rev-vdW-DF2//r2SCAN+rVV10 predicts that the reaction SiHCl3(g) → SiHCl2* + Cl* (dissociative adsorption; the two halves go to the two atoms of one dimer) at whichever two nearby dimer atoms give the lowest path (bare Si and bare Si) on clean Si(001)-2x1 with its in-plane lattice constant changed by −3.0% (cell cross-section 2.22 nm² parallel to the surface) (remark: r2SCAN+rVV10 missed its lab check on barriers) has an activation energy from the adsorbed state of 0.21 eV, an energy of the transition state above the separated reactants of -0.20 eV, a barrier for the reverse reaction of 2.05 eV and an overall kinetic barrier (largest cumulative energy climb between any state and a later one) of 0.21 eV.
r2SCAN+rVV10//rev-vdW-DF2 predicts that the formation of Hhfac* and NH₂NH* from hfac* and N₂H₄* on Cu(111) (Hhfac: hexafluoroacetylacetone (enol), hfac: hexafluoroacetylacetonate) (remark: not checked against measurements) has a reaction energy relative to isolated adsorbed species, without coadsorbate interactions of 0.35 eV.
HSE06 gives Hf on Ti's site in tetragonal BaTiO3 (P4mm) (remark: the perfect host is probably unstable at 0 K; this charge state isn't settled) a Hf–O nearest-neighbour bond length for charge +1 of 2.01 Å, an off-center displacement of Hf (charge state +1) of 0.09 Å, a Hf–O nearest-neighbour bond length for charge 0 of 2.01 Å and an off-center displacement of Hf (charge state 0) of 0.08 Å.
ωB97M-V//r2SCAN+rVV10 predicts that the reaction Zn* + 2 F* + Hacnac(g) → Zn vacancy + ZnF(acnac)(g) + HF(g) (acnac = 4-iminopent-2-en-2-olate) at a top Zn atom (originally bonded to 4 F and 1 O) on fluorinated wz-ZnO(10-10), 11.9 F nm⁻² (simulation cell with a 1.34 nm² cross-section parallel to the surface) (remark: r2SCAN+rVV10 missed its lab check on which materials etch; the surface is metastable, as it has a lower form) has an overall ΔE per removed atom of 2.07 eV.
RPBE + harmonic transition-state theory on rescaled rev-vdW-DF2 geometries and vibrations gives outward migration of hydrogen at Rh(100) (H coverage 1.7 atoms/nm², from the most stable site at 2.15–4.3 Å depth to the most stable subsurface site up to 2.15 Å deep, tunneling neglected) a log₁₀ k (T = 200 °C, k in s⁻¹) of 7.3, a log₁₀ k (T = 300 °C, k in s⁻¹) of 8.3 and a log₁₀ k (T = 400 °C, k in s⁻¹) of 9.0.
r2SCAN+rVV10//rev-vdW-DF2 gives SiI₂ on Si-terminated Mo₅Si₃(110) (remark: the same calculation in rev-vdW-DF2 missed its lab check on binding energies) a ΔG_ads (harmonic approximation, 200 °C, 10 Pa) of -1.75 eV, a ΔG_ads (harmonic approximation, 300 °C, 10 Pa) of -1.48 eV and a ΔG_ads (harmonic approximation, 400 °C, 10 Pa) of -1.21 eV.
optB88-vdW//rev-vdW-DF2 predicts that the reaction MoBr4(g) + 2 chd(g) → Mo(s) + 2 C6H6(g) + 4 HBr(g) (chd: 1,3-cyclohexadiene) (remark: this method missed its lab check, putting depositions too far uphill) has a reaction energy from total electronic energies of 0.72 eV, a Gibbs free energy of reaction at 200 °C and 1 bar partial pressure of each gas of -1.40 eV, a Gibbs free energy of reaction at 300 °C and 1 bar partial pressure of each gas of -1.76 eV and a Gibbs free energy of reaction at 400 °C and 1 bar partial pressure of each gas of -2.11 eV.
PBEsol predicts that S-phase Al₂CuMg (remark: not checked against measurements) has an areal ballistic conductance for transport normal to the (111) plane of 0.662 ×10¹⁵ S/m² and an orientation-averaged ballistic conductance per unit area of 0.625 ×10¹⁵ S/m².